formula & symmetry & case & method & remark & result & experiment \\
\hline
orthorhombic AlCo$_2$Ir & Immm & [100] axis strained uniaxially by -0.5% & PBEsol & - & unit-cell edge length a 2.818 angstrom; cell parameter along the b axis 4.105 angstrom; cell parameter along the c axis 8.343 angstrom; crystal density 11.60 g/cm3; mean nearest-neighbor separation 2.466 angstrom; distance from aluminum to the closest atom in its first coordination shell 2.459 angstrom & - \\
tetragonal C$_2$Cd$_2$Co$_3$Ni$_3$ & P4mm & (110)-plane biaxial strain: +1% & PBE & - & unit-cell edge length a 3.850 angstrom; cell parameter along the c axis 7.770 angstrom; crystal density 8.679 g/cm3; mean nearest-neighbor separation 2.076 angstrom; distance from nickel to the closest atom in its first coordination shell 1.925 angstrom; maximum first-shell bond length around nickel 1.967 angstrom & - \\
Bi$_3$SbSe$_6$ & - & ultrathin sheet & PBEsol & - & unit-cell edge length a 4.084 angstrom; cell parameter along the b axis 7.079 angstrom; mean nearest-neighbor separation 2.846 angstrom; thickness between the outermost atoms 6.965 angstrom; distance from selenium to the closest atom in its first coordination shell 2.733 angstrom; maximum first-shell bond length around selenium 3.076 angstrom & - \\
trigonal Co$_2$Ir & P$\bar{3}$m1 & at p = 20 GPa & PBEsol & not the ground state & unit-cell edge length a 2.545 angstrom; cell parameter along the c axis 5.979 angstrom; crystal density 15.35 g/cm3; mean nearest-neighbor separation 2.416 angstrom; distance from iridium to the closest atom in its first coordination shell 2.538 angstrom; maximum first-shell bond length around iridium 2.545 angstrom & - \\
Ga2NP & P-3m1 & at 3 GPa & rVV10 & - & unit-cell edge length a 3.241 angstrom; cell parameter along the c axis 14.91 angstrom; crystal density 4.516 g/cm3; mean nearest-neighbor separation 2.146 angstrom; distance from nitrogen to the closest atom in its first coordination shell 1.871 angstrom; maximum first-shell bond length around nitrogen 1.871 angstrom & - \\
trigonal Li$_{13}$Sn$_5$ & P$\bar{3}$m1 & - & r2SCAN & - & unit-cell edge length a 4.687 angstrom; cell parameter along the c axis 17.03 angstrom; crystal density 3.504 g/cm3; mean nearest-neighbor separation 2.799 angstrom & a = 4.7, c = 17.12 Å (trigonal), density = 3.46 g/cm³ \\
orthorhombic Ge$_5$Si & Imm2 & (001)-plane biaxial strain: -0.5% & PBEsol & - & unit-cell edge length a 3.976 angstrom; cell parameter along the b axis 11.91 angstrom; cell parameter along the c axis 5.653 angstrom; crystal density 4.855 g/cm3; mean nearest-neighbor separation 2.420 angstrom; distance from germanium to the closest atom in its first coordination shell 2.401 angstrom & - \\
trigonal C$_5$Si$_4$Ta & P3m1 & - & r2SCAN & - & unit-cell edge length a 3.138 angstrom; cell parameter along the c axis 13.07 angstrom; crystal density 5.265 g/cm3; mean nearest-neighbor separation 1.912 angstrom; distance from tantalum to the closest atom in its first coordination shell 2.031 angstrom; maximum first-shell bond length around tantalum 2.160 angstrom & - \\